First-principles data

hexagonal Sn₆Fe₆Lu (0001) (space group P6/mmm) | r2SCAN | surface energy σ 1.0 J m-2
monoclinic Sc₅Se₂ (310) (space group C2/c) | r2SCAN | surface energy σ 1.0 J m-2